Calculated properties

Calculations on GaBAsSb [Pmm2] with PBEsol (remark: doubtful) yield a D(E) averaged from about 0.2 eV below to about 0.2 eV above EF of 0.068 states/eV per atom.
With r2SCAN, we obtain for Mo₃C₂P [R32] (+2% biaxial strain in the (0001) plane) a D(E) averaged from about 0.2 eV below to about 0.2 eV above EF of 0.262 states/eV per atom.
Calculations on Nb₄CN₃ [Cmmm] (+3.38% shear strain between [001] and [010]) with r2SCAN yield a D(E) averaged from about 0.2 eV below to about 0.2 eV above EF of 0.374 states/eV per atom, a total energy per atom referenced to zero strain of 5.059 meV per atom and a shear component of the stress tensor of 4.476 GPa.
Calculations on a nanosheet of ordered TiS₀.₅Se₁.₅ (+1.5% uniaxial strain in its plane, at right angles to a shortest lattice vector, other dimensions held) with PBEsol (remark: doubtful) yield a D(E) averaged from about 0.2 eV below to about 0.2 eV above EF of 0.223 states/eV per atom.
With LDA, we obtain for CuMnTe₂ [R3̄m] a D(E) averaged from about 0.2 eV below to about 0.2 eV above EF of 0.421 states/eV per atom, an average Fermi velocity of 5.921 10⁵ m/s, a spin polarization around the Fermi energy of 28.21 % and a maximum site-projected spin moment of 3.860 Bohr magnetons.
Calculations on Y₂CuO₄ [I4/mmm] with rSCAN yield a D(E) averaged from about 0.2 eV below to about 0.2 eV above EF of 0.095 states/eV per atom.
Calculations on AuAgSn2 [Pmma] (on the lattice of AuCuSn2) with AM05 yield a D(E) averaged from about 0.2 eV below to about 0.2 eV above EF of 0.319 states/eV per atom.
Calculations on a nanosheet of NbWS₄ (+1.2% biaxial strain in its plane) with PBE yield a D(E) averaged from about 0.2 eV below to about 0.2 eV above EF of 0.430 states/eV per atom, a total energy per atom referenced to zero strain of 3.789 meV per atom and a mean normal membrane stress (tension positive) of 1.784 N/m.